Simulation summary

crystal; case; theory; remark; d_av(Mn–O_ligand) [Å]; mean Mn–O(aqua) distance [Å]; number of solute–outer water hydrogen bonds with the solute as donor; number of hydrogen bonds accepted from outer-sphere water molecules
[Mn(O2)(H2O)4]⁺ in aqueous solution; "octahedral, quintet, ligand bound by 2 O; ligand, in any protonation state: peroxide"; B3LYP-D4/C-PCM with 12 explicit outer waters; spin-contaminated; 1.885; 2.161; 7; 3